Calculated properties

| formula | case | theory | r(Te–Cl) [Å] |
|---|---|---|---|
| [TeCl6]²⁻ in aqueous solution | S = 0 state in an octahedral environment | B3LYP-D4/C-PCM with no outer waters | 2.599 |